Simulation summary

harmonic transition-state theory on rev-vdW-DF2 gives decomposition of adsorbed SiCl$_{2}$SiCl$_{3}$ to adsorbed SiCl$_{3}$ and adsorbed SiCl$_{2}$ on Co/Si-terminated CoSi$_{2}$(110) (remark: this method missed its lab check on barriers) a log10 of the forward rate constant in s⁻¹ (200 °C) of 6.5, a log10 of the forward rate constant in s⁻¹ (300 °C) of 7.6, a log10 of the forward rate constant in s⁻¹ (400 °C) of 8.4 and a log10 of the backward rate constant in s⁻¹ (300 °C, per site at unit coverages) of 3.5.
harmonic transition-state theory on r2SCAN+rVV10//rev-vdW-DF2 predicts that the decomposition of ScCl₂* to ScCl* and Cl* on the Sc/Si-terminated (010) surface of ScSi indexed with c < a < b (remark: the same calculation in rev-vdW-DF2 missed its lab check on barriers; the program warned about an electronic state; no saddle was found on the path) has a log10 of the forward rate constant in s⁻¹ (200 °C) of 2.7, a log10 of the forward rate constant in s⁻¹ (300 °C) of 4.7, a log10 of the forward rate constant in s⁻¹ (400 °C) of 6.0 and a log10 of the backward rate constant in s⁻¹ (300 °C, per site at unit coverages) of 12.1.
harmonic transition-state theory on RPBE//rev-vdW-DF2 predicts that the reaction SiF4* → SiF3* + F* on Si-terminated C49-TiSi2(021) (axes a < c < b) (remark: DFT didn't follow the whole path) has a log10 of the forward rate constant in s⁻¹ (200 °C) of 2.9, a log10 of the forward rate constant in s⁻¹ (300 °C) of 4.4, a log10 of the forward rate constant in s⁻¹ (400 °C) of 5.4, a log10 of the backward rate constant in s⁻¹ (300 °C, per site at unit coverages) of 4.2 and a log10 of the reaction probability per collision from the gas (300 °C) of -11.3.
harmonic transition-state theory on optB88-vdW//rev-vdW-DF2 gives the reaction MoO(NH2)Cl4* → MoO(NH)Cl4* + H* on Mo/N-terminated β-Mo2N(001) (remark: the same calculation in rev-vdW-DF2 missed its lab check on barriers) a log10 of the forward rate constant in s⁻¹ (200 °C) of 2.0, a log10 of the forward rate constant in s⁻¹ (300 °C) of 3.9, a log10 of the forward rate constant in s⁻¹ (400 °C) of 5.3 and a log10 of the backward rate constant in s⁻¹ (300 °C, per site at unit coverages) of 3.8.